DFT results

zinc blende GaP, V_Ga, charge 0, spin 3/2, about Td symmetry, nucleus: Ga with 4 P at 2.36 Å, 5.95 Å from the atom with the most spin, mean of 12 alike; r²SCAN on HSE06 geometries; Voronoi atomic spin population ρ 0.000 electrons
reaction Ti(CH3)Cl3(g) + [AlCl3]2(g) + 7/2 H2(g) → TiAl(s) + Al(CH3)Cl2(g) + 7 HCl(g); RPBE//rev-vdW-DF2 (remark: this method missed its lab check, putting depositions too far uphill); E_elec(products) − E_elec(reactants) 7.29 eV; ΔG at 200 °C with each gas at 1 bar 5.48 eV; ΔG at 300 °C with each gas at 1 bar 5.11 eV; ΔG at 400 °C with each gas at 1 bar 4.74 eV
the aqueous cleavage of the B-N bond of B(OH)2-NHBH2 (a cluster model of boron nitride) by water (helped by H3PO4), 3 further explicit waters, etchant at 1 mol/L, associative path; PBE0-D3(BJ)/SMD//B3LYP-D4 (remark: this method missed its lab check; in ωB97M-V/SMD it lies below a neighboring minimum, so is no barrier from that side); Gibbs energy ΔG of the B–N bond-breaking transition state TS3 at 25 °C referenced to infinitely separated reactants 54.2 kJ mol⁻¹
a-Si₃N₄ surface bearing 4.3 NH₂ groups and 4.3 NH groups per nm², reaction [C2H3O2]* + Hf(MeCp)2Me(OMe) → Me* + [C2H3O2]Hf(MeCp)2(OMe) (Hf(MeCp)2Me(OMe) = methoxo(methyl)bis(methylcyclopentadienyl)hafnium) at a full inhibitor layer of acetic acid (bound by AcOH + NH2* → C2H3O2* + NH3; 4.3 per nm²), supercell area of 1.16 nm²; r²SCAN+rVV10 (remark: an unconfirmed saddle; one patch of a glass that a learned potential made; the slab has a lower form); reacting Hf–O bond distance at the saddle point 2.82 Å; reacting C–Si bond distance at the saddle point 1.92 Å; reacting Hf–C bond distance at the saddle point 2.74 Å; reacting O–Si bond distance at the saddle point 2.42 Å
fluorinated monoclinic ZrO₂(1̄11) surface at a F coverage of 18.0 nm⁻², ligand transfer F* + SiCl2(CH3)2 → Cl* + SiFCl(CH3)2, which hands Cl to a top Zr atom (originally bonded to 5 F and 3 O), cell area 1.33 nm²; ωB97M-V//r²SCAN+rVV10 (remark: r2SCAN+rVV10 missed its lab check on barriers; the product has a lower form; the starting site has a lower form; the surface is metastable, as it has a lower form); effective activation energy Ea,eff (largest uphill climb from any state to a later one, desorption included) 1.33 eV
e + IrI(CO)₂ → CO + IrI(CO)+ + 2e (dissociative ionization, gas phase); CCSD(T)//ωB97X-D3(BJ) (remark: not checked against measurements); thermodynamic threshold (T = 0 K) 11.10 eV
Al–I bond cleavage AlI* → Al* + I* on the Al/Ni-terminated (110) face of NiAl; harmonic transition-state theory on optB88-vdW//rev-vdW-DF2 (remark: the same calculation in rev-vdW-DF2 missed its lab check on barriers); log10 k_fwd (s⁻¹) at 200 °C 5.4; log10 k_fwd (s⁻¹) at 300 °C 6.6; log10 k_fwd (s⁻¹) at 400 °C 7.5; log₁₀(k_−1/s⁻¹), reverse step, per site with θ = 1 for each reacting adsorbate, T = 300 °C 11.2; reactive sticking coefficient at 300 °C (log10) 0.0
Al₀.₇₅Sc₀.₂₅N in the zinc blende structure with zinc occupying 8.33% of the cation sites and oxygen 8.33% of the anion sites, no applied stress, one SQS realization with cell contents Al₃₂Sc₁₂Zn₄N₄₄O₄; PBEsol (remark: not checked against measurements); total energy difference with respect to the wurtzite phase 89.2 meV per formula unit
one more CO adsorbate on a Ru(0001) slab preloaded with 5.9 CO per nm², A = 1.02 nm²; RPBE//rev-vdW-DF2 (remark: the same calculation in rev-vdW-DF2 missed its lab check on clean surfaces); energy of adsorption (negative = exothermic) -1.38 eV; E_ads − E_ads(clean surface), positive if weaker 0.26 eV
CuAl2 (I4/mcm), C-H pair (interstitial C and interstitial H), θ phase structure, 96-site supercell; r²SCAN (remark: not checked against measurements; only an order of magnitude, with no vibrational entropy); log₁₀ Keq for the pairing reaction X + Y ⇌ XY at 100 °C (dilute limit, concentrations normalized per host atom) 3.1; log₁₀ Keq for the pairing reaction X + Y ⇌ XY at 400 °C (dilute limit, concentrations normalized per host atom) 2.3
SiI₂N(C(CH₃)(NCH₃))(CH₃) adsorbed on Si-terminated NiSi₂(111); RPBE//rev-vdW-DF2 (remark: the same calculation in rev-vdW-DF2 missed its lab check); formation energy relative to CH₄(g), NH₃(g), SiH₄(g), HI(g) and H₂(g) 4.16 eV
zinc blende GaSb, C_Sb, charge -1, defect conc. 1E20 cm-3, w/o free-carrier scattering; PBEsol (partly with r²SCAN force constants) + T-matrix and Boltzmann transport (remark: the same calculation in r2SCAN missed its lab check on dopants that give free carriers; the defect's scattering is probably a little low; the host's gap nearly or wholly closes in this functional); average inverse relaxation time for phonon-defect scattering at 0.5 THz 0.076 ns⁻¹; average inverse relaxation time for phonon-defect scattering at 1 THz 2.0 ns⁻¹; average inverse relaxation time for phonon-defect scattering at 1.5 THz 35 ns⁻¹; average inverse relaxation time for phonon-defect scattering at 2 THz 97 ns⁻¹; average inverse relaxation time for phonon-defect scattering at 3 THz 62 ns⁻¹
amorphous In-Ga mixed oxide with a molar In-to-Ga ratio of 3:1, Ga atom (bonded to 4 O; 3.82 Å from the defect) at an O vacancy holding one H (charge -1; as H on metal; the missing O was bonded to 4 In; nearest metals Ga at 1.6 Å, In at 2.2 Å, In at 2.3 Å, In at 2.6 Å and In at 3.7 Å); HSE06 on r²SCAN geometries (remark: such values missed their lab check; a learned potential made the glass; it may ionize in a larger cell; metals trap two of the electrons, and in HSE06 such forms are almost never as stable as charge +1); nuclear quadrupole coupling constant C_Q of ⁷¹Ga 26.0 MHz
bare Si(100), with buckled dimers (p(2×2)), one impact of a neutral 12 eV He atom, incident along the normal, on a line that passes 1.79 Å from Si at the top and 0.84 Å from Si 1.4 Å below the top, slab at 0 K, at the moment of the greatest force on the projectile; r²SCAN+rVV10 on r²SCAN geometries (remark: not checked against measurements; one trajectory, not a mean); relative potential energy (reference: substrate at rest, projectile far from the surface) 5.95 eV
a-Al₂O₃ slab with 7.2 surface OH per nm², reaction O-[C4H12NSi]* + Ru(EtCp)2 → O-Ru(EtCp)* + [C4H12NSi]EtCp (Ru(EtCp)2 = bis(ethylcyclopentadienyl)ruthenium) at a full inhibitor layer of bis(dimethylamino)dimethylsilane (bound by SiMe2(NMe2)2 + H* → SiC4H12N* + C2H7N; 1.8 per nm²), less one molecule per cell,, supercell area of 1.11 nm²; ωB97M-V//r²SCAN+rVV10 (remark: not checked against measurements; one patch of a glass that a learned potential made; the slab has a lower form); ΔE_rxn (separated reactants → adsorbed products) 3.10 eV; overall reaction energy, separated reactants to separated products 4.04 eV
reaction SiHCH₂CHCH₂* → CH₂CHCH₂* + SiH* on Si-terminated PtSi(011) (axes b < a < c); rev-vdW-DF2 (remark: not checked against measurements); reaction energy at infinite separation of the adsorbed species 0.27 eV
ZrAu₄ (Pnma), r²SCAN geometry, b < a < c setting; LAK; ballistic-limit conductance per cross-sectional area, current crossing the (111) plane 0.371 ×10¹⁵ S/m²
erbium-doped GaN, hexagonal BN-like polymorph with planarity enforced, 41.7% cation-site doping, no applied stress, one SQS realization with cell contents Ga₂₈Er₂₀N₄₈; LDA (remark: not checked against measurements); total energy difference with respect to the wurtzite phase 170.1 meV per formula unit
the fourth transition state in the aqueous cleavage of the Si-O bond of Si(OSiH3)2F-OSiH3 (a cluster model of SiO2) by water (helped by NH4⁺), 3 further explicit waters, etchant at 1 mol/L, associative path; at this point: Si-O breaks; ωB97M-V/SMD//B3LYP-D4; WBI of the Si–O bond to the leaving group 0.21; intrinsic atomic orbital (IAO) charge on the Si center 1.94 e; q_IAO(leaving O) -0.87 e
low-density a-InGaZnO₄ (ρ = 5.53 g/cm³), In atom (bonded to 4 O at 2.05 to 2.11 Å), sample 3, generated by quenching, no defect introduced; r²SCAN with semicore states (remark: such values missed their lab check, which had only other elements; a learned potential made the glass); ¹¹⁵In quadrupolar coupling constant C_Q -155 MHz
a-In–Ga–Zn–O with cation ratio In:Ga:Zn = 2:1:1, Ga atom (bonded to 5 O; to 4 O without the defect; 3.51 Å from the defect) at an O vacancy holding one H (charge +1; as H on metal; the missing O was bonded to 1 Ga and 2 Zn; nearest metals Ga at 1.9 Å, Zn at 2.0 Å, Zn at 2.8 Å, Zn at 3.0 Å and Zn at 3.3 Å); HSE06 on r²SCAN geometries (remark: such values missed their lab check; a learned potential made the glass; the sign means little, as η is near 1); nuclear quadrupole coupling constant C_Q of ⁷¹Ga 13.4 MHz
a-In–Ga–Zn–O with cation ratio In:Ga:Zn = 1:2:1, O atom (bonded to 1 Ga and 2 Zn; 3.15 Å from the defect) at interstitial H (charge -1; as a hydroxyl; nearest metals Ga at 2.4 Å, Zn at 2.5 Å, Zn at 2.5 Å, In at 2.6 Å and Ga at 2.8 Å); r²SCAN (remark: not checked against measurements; a learned potential made the glass; metals trap two of the electrons, and in HSE06 such forms are almost never as stable as charge +1; without the cell's charged background, about 0.2 eV higher per unit of positive charge; with the core hole its sign may differ); initial-state O 1s binding energy relative to the average for oxygen in the defect-free film -0.33 eV; initial-state chemical shift of the O 1s XPS binding energy from the same atom's defect-free value 0.04 eV
p(2×2)-O/Ir(111) (0.25 ML, fcc hollow), Al atom (in C4H10AlO; bonded to O and C, and to O and Ir of the surface) of reacted AlMe2(OiPr) (split into C4H10AlO (on Ir and O) and CH3 (on O)), surface concentration Γ = 0.98 nm⁻²; r²SCAN on r²SCAN+rVV10 geometries (remark: other products may be lower); Al Bader charge (ground state) 2.32 e; final-state partial charge on Al from Bader analysis, including the charge of the core hole 2.19 e; number of electrons gained by the adsorbate on core-hole formation from Bader analysis, which overestimates the charge transfer 0.96
gas-phase reaction SnCl3(NEt2) → SnHCl3 + EtN=CHMe; PBE0-D3(BJ); absolute wavenumber of the transition state's imaginary normal mode 923 cm-1; d(C-H) of the breaking bond in the transition state 1.718 Å; d(Sn-N) of the breaking bond in the transition state 2.132 Å; Sn-H distance of the forming bond at the TS 1.916 Å